r2SCAN on r2SCAN+rVV10 geometries run on Mo(110), with half a layer of O in threefold hollows (2×1), surface Mo atom (bonded to O, H and 10 Mo, and to O of the adsorbate; 1.2 Å below the adsorbate-free surface's top heavy atom) beside the adsorbed product of the step H2O → OH* + H* (H2O dissociates at a bond to H), coverage 0.89 per nm² (remark: the product may have lower forms) finished: Mo Bader charge (ground state) = 0.71 e, q_Bader(Mo) with the core hole (hole charge included) = 0.26 e